When a Cl_N center in osbornite (TiN) (1 in 16) is calculated with DFT-r2SCAN (remark: doubtful: it includes the strain energy of another functional's geometry), the ΔE_sub is 4.14 eV.
We ran PET-OMAD-S (machine-learned potential) on a Ga_Ir center in orthorhombic RuIr2NiSi8 in Cmmm, no. 65 (1 in 4) and found that its ΔE_sub is 2.56 eV.
We ran DFT-r2SCAN on As substituting for N in MoN in P63/mmc (1 in 16) and found that its ΔE_sub is 4.00 eV.
When a Te_As center in tetragonal Sr2AsF in P4/mmm, no. 123 (under -3% of biaxial strain in the (001) plane (on the ordered crystal's own axes), 1 in 8) is calculated with DFT-PBEsol, the ΔE_sub is -0.07 eV.
We ran rev-vdW-DF2 on a Cl_Se center in hexagonal WMoSe2Te2 in P-6m2, no. 187 (1 in 8) and found that its ΔE_sub is 0.64 eV.
When a Ga_Si center (site 5 of 5) in tetragonal SnGeSi14 in P-42m, no. 111 (1 in 28) is calculated with RPBE (remark: doubtful: it includes the strain energy of another functional's geometry), the ΔE_sub is 0.43 eV.
When Ga substituting for Sn in alpha-PbO2-type SnO2 in Pbcn (1 in 8) is calculated with MACE-MPA-0 (machine-learned potential), the ΔE_sub is 0.85 eV.
We ran LAK on a P_S center in hexagonal Na4CaCS in P-6m2, no. 187 (1 in 4) (remark: doubtful: it includes the strain energy of another functional's geometry) and found that its ΔE_sub is 2.81 eV.